## CoAg (P3m1)
MACE-MPA-0 (machine-learned potential) results
volume: 15 Å³/atom